Calculated properties

A (11-20) slab of ZnLa6Ge2S14 in P3 (outermost layer La, subsurface La and S, from the bulk band edges) was studied in r²SCAN, where its electron affinity χ equals 2.14 eV.
Within r2SCAN+U, a (100) slab of cavoite (V3CaO7) (outermost layer Ca, subsurface 2 O, O and 2 V, from the bulk band edges) is found to have an electron affinity χ of 0.97 eV.
Within HSE, a (110) slab of GeV4S8 in I-4m2 (outermost layer 2 S, subsurface 2 S and 2 V, from the bulk band edges) is found to have an electron affinity χ of 4.90 eV.
Within r²SCAN, a (110) slab of Pt4Ti2HfSb4 in I-42m (outermost layer HfPt2Sb2, subsurface Pt, from the bulk band edges) is found to have an electron affinity χ of 3.79 eV.
A (100) slab of PdAgF6 in P-1 (outermost layer F, subsurface 2 F, from the bulk band edges) was studied in r²SCAN, where its electron affinity χ equals 8.45 eV.
Within r2SCAN+rVV10, a (11-1) slab of GaAgTeSe in Cc (outermost layer Ag, subsurface Se, from the bulk band edges) is found to have an electron affinity χ of 4.58 eV.
Within r²SCAN, a (010) slab of VNa3OS3 in Cmc21 (outermost layer Na3S3, subsurface VO, from the bulk band edges) is found to have an electron affinity χ of 3.44 eV.
The (111) surface of Co3S4 in Fd-3m (ending in half a plane of Co over S, from the bulk band edges) was studied in HSE, where its electron affinity χ equals 5.23 eV.
Within HSE, a (010) slab of Zn2SiO4 phase IV (outermost layer O, subsurface Zn, from the bulk band edges) is found to have an electron affinity χ of 4.26 eV.
The (100) surface of HfSi2O6 in C2/c (ending in 2 O over Si and O, from the bulk band edges) was studied in HSE, where its electron affinity χ equals 2.21 eV.
A (100) slab of half-Heusler RhHfSb (outermost layer a half-occupied layer of Rh, subsurface HfSb, from the bulk band edges) was studied in HSE, where its electron affinity χ equals 2.87 eV.
A (001) slab of Ca2Al(SO4)2ClF2·4H2O in I4/m (outermost layer F, subsurface 4 H, from the bulk band edges) was studied in r²SCAN, where its electron affinity χ equals 2.46 eV.